Calculated properties

AlB₂N₂P (I4̄m2, No. 119); PBEsol; mh* (harmonic average over directions): 0.369 m₀; isotropic shear modulus μ (Hill approximation): 165.8 GPa; Young's modulus E in the Hill approximation: 396.4 GPa; single-crystal elastic constant C11: 469.4 GPa; single-crystal elastic constant C12: 34.05 GPa
zinc-blende AlP (F-43m), +3% biaxial strain in the (001) plane; TPSS; mh* (harmonic average over directions): 0.349 m₀; strain energy Es: 14.03 meV atom⁻¹; mean biaxial stress (tension positive): 3.547 GPa
ordered Cd₀.₇₅Hg₀.₂₅S (P4̄m2, No. 115); PBEsol; mh* (harmonic average over directions): 0.192 m₀; isotropic shear modulus μ (Hill approximation): 17.09 GPa; Young's modulus E in the Hill approximation: 46.93 GPa; single-crystal elastic constant C11: 90.77 GPa; single-crystal elastic constant C12: 38.97 GPa
ordered Sc₀.₇₅Al₀.₂₅N (Imm2, No. 44); PBEsol; mh* (harmonic average over directions): 0.380 m₀; isotropic shear modulus μ (Hill approximation): 74.40 GPa; Young's modulus E in the Hill approximation: 195.5 GPa; maximum phonon frequency at Γ (simulation cell): 691.1 1/cm; νH: 0.314; polycrystalline longitudinal sound velocity: 8.649 km s⁻¹
ordered Ga₀.₅Al₀.₅P (P4̄m2, No. 115); GLLB-SC; mh* (harmonic average over directions): 0.317 m₀
zinc-blende CdTe; PBE+D4; mh* (harmonic average over directions): 0.151 m₀ [observed: hole mass = 0.66 m_e (zincblende)]
hexagonal La₂O₂S (P3̄m1, No. 164), at 4 GPa; PBEsol; mh* (harmonic average over directions): 1.564 m₀; isotropic shear modulus μ (Hill approximation): 57.05 GPa; Young's modulus E in the Hill approximation: 148.7 GPa; single-crystal elastic constant C11: 197.3 GPa; single-crystal elastic constant C12: 100.7 GPa
VCoSi (F4̄3m, No. 216); PBEsol; mh* (harmonic average over directions): 0.686 m₀
B1 CaTe; r2SCAN; mh* (harmonic average over directions): 0.355 m₀
2H-AlN; r2SCAN+rVV10; mh* (harmonic average over directions): 0.680 m₀
cubic BAs, +3% biaxial strain in the (001) plane, other dimensions held; revPBE; mh* (harmonic average over directions): 0.217 m₀
zinc-blende BP (F-43m), -2.4% biaxial strain in the (001) plane; GFN1-xTB (tight binding); mh* (harmonic average over directions): 0.237 m₀; strain energy Es: 15.36 meV atom⁻¹; mean biaxial stress (tension positive): -8.876 GPa
rock-salt SrTe, -0.8% biaxial strain in the (001) plane; LDA (VWN); mh* (harmonic average over directions): 0.319 m₀
BaMg2Sb2 (P-3m1), at 4.5 GPa; LAK; mh* (harmonic average over directions): 0.280 m₀
half-Heusler TiNiGe (F-43m); r2SCAN; mh* (harmonic average over directions): 0.803 m₀
CsAu (Pm-3m), -1.2% uniaxial strain along [001]; PBE+D3(BJ); mh* (harmonic average over directions): 0.168 m₀; strain energy Es: 0.279 meV atom⁻¹; uniaxial normal stress (compression negative): -0.182 GPa